Calculated properties

Compound & Space group & System & Theory & Remark & Result \\
\hline
Zr4Nb2C3N3 & C2/m & Bi substituting for Zr, 1 in 12 & vdW-DF3-opt1 & - & electronic DOS in a window of about ±0.4 eV centered on the Fermi energy 0.282 states/eV per atom \\
Sn₂AgLa₅ & I4/mmm & point defect La_Ag×, 32 atoms per supercell & r2SCAN & - & electronic DOS in a window of about ±0.4 eV centered on the Fermi energy 1.019 states/eV per atom \\
WAl5 & P6322 & - & PBEsol & - & electronic DOS in a window of about ±0.4 eV centered on the Fermi energy 0.176 states/eV per atom \\
Ni₆Rh₃V₂Ta & C2/m & - & r2SCAN+rVV10 & - & electronic DOS in a window of about ±0.4 eV centered on the Fermi energy 0.832 states/eV per atom; ΔE_mix vs. P4/mmm VRhNi₂ and P4/mmm TaRhNi₂ 10.00 meV atom⁻¹ \\
Pt₅Se₆Te₄ & P-1 & - & MVS & - & electronic DOS in a window of about ±0.4 eV centered on the Fermi energy 0.255 states/eV per atom \\
ZrHf₃S₇Te & P3m1 & point defect Y_Zr, sublattice concentration 1/4 & r2SCAN-L & - & electronic DOS in a window of about ±0.4 eV centered on the Fermi energy 0.114 states/eV per atom \\
IrWNbO₉ & P3 & point defect Hᵢ×, 36 atoms per supercell & HSE03 & - & electronic DOS in a window of about ±0.4 eV centered on the Fermi energy 0.270 states/eV per atom \\
Ru₂MgGe₂ & P4/mbm & - & optB88-vdW & - & electronic DOS in a window of about ±0.4 eV centered on the Fermi energy 0.386 states/eV per atom \\
Al₃MnLa & R-3m & - & PBEsol & - & electronic DOS in a window of about ±0.4 eV centered on the Fermi energy 0.376 states/eV per atom \\
B2 RuAl & Pm-3m & - & TM & - & electronic DOS in a window of about ±0.4 eV centered on the Fermi energy 0.752 states/eV per atom \\
Sc₅As₄Se & Immm & point defect Va_Sc× (site 2 of 3), 30 atoms per supercell & r2SCAN & - & electronic DOS in a window of about ±0.4 eV centered on the Fermi energy 0.132 states/eV per atom \\
Al₃Co₆NbTi₂ & Pmm2 & point defect Ta_Ti (next to 4 Al and 8 Co), sublattice concentration 1/8 & r2SCAN+rVV10+SOC & - & electronic DOS in a window of about ±0.4 eV centered on the Fermi energy 0.712 states/eV per atom \\
Nb₇B₆S & P-1 & near configuration & PBEsol & - & electronic DOS in a window of about ±0.4 eV centered on the Fermi energy 0.374 states/eV per atom \\
Ir₃HfY₂ & P4/mmm & - & r2SCAN+rVV10 & doubtful & electronic DOS in a window of about ±0.4 eV centered on the Fermi energy 0.394 states/eV per atom \\
Pt₁₄FeTa & P4/mmm & - & PBEsol & - & electronic DOS in a window of about ±0.4 eV centered on the Fermi energy 1.042 states/eV per atom; spin polarisation of the electronic states near the Fermi level -2.50 %; maximum spin magnetic moment on a single atom 3.273 Bohr magnetons \\
AgVZr & P4/nmm & - & r2SCAN & - & electronic DOS in a window of about ±0.4 eV centered on the Fermi energy 0.865 states/eV per atom \\
Fe5CoNi4 & P4/mmm & - & r2SCAN & - & electronic DOS in a window of about ±0.4 eV centered on the Fermi energy 0.677 states/eV per atom; spin polarisation of the electronic states near the Fermi level -61.59 %; maximum spin magnetic moment on a single atom 2.957 Bohr magnetons \\
RhCaN & P4₂/mmc & point defect Mn_Rh, sublattice concentration 1/8 & PBEsol & - & electronic DOS in a window of about ±0.4 eV centered on the Fermi energy 0.428 states/eV per atom; spin polarisation of the electronic states near the Fermi level -0.77 %; total spin moment per cell 2.516 Bohr magnetons; maximum spin magnetic moment on a single atom 2.419 Bohr magnetons \\
CaMgCu2P2 & P-3m1 & - & LDA & - & electronic DOS in a window of about ±0.4 eV centered on the Fermi energy 0.113 states/eV per atom \\
Pt2Bi3Te & P-3 & Sb substituting for Bi, 1 in 18 & HISS & - & electronic DOS in a window of about ±0.4 eV centered on the Fermi energy 0.363 states/eV per atom \\
ScRh2CoC & P4/mmm & Fe substituting for Co, 1 in 6 & r2SCAN & - & electronic DOS in a window of about ±0.4 eV centered on the Fermi energy 0.380 states/eV per atom; spin polarisation of the electronic states near the Fermi level -12.55 %; total spin moment per cell 1.74 Bohr magnetons; maximum spin magnetic moment on a single atom 1.845 Bohr magnetons \\
W₅Ti₂ & R-3m & point defect Ta_W (next to 6 Ti and 8 W), 20% Ta doping & r2SCAN & - & electronic DOS in a window of about ±0.4 eV centered on the Fermi energy 0.944 states/eV per atom \\
Al₆CuNi₃Pt₂ & Cm & - & HISS & - & electronic DOS in a window of about ±0.4 eV centered on the Fermi energy 0.204 states/eV per atom \\
PuGe₃ & P4/mmm & point defect Y_Pu, sublattice concentration 1/8 & PBEsol & - & electronic DOS in a window of about ±0.4 eV centered on the Fermi energy 1.101 states/eV per atom; spin polarisation of the electronic states near the Fermi level 10.56 %; total spin moment per cell 5.074 Bohr magnetons; maximum spin magnetic moment on a single atom 4.594 Bohr magnetons \\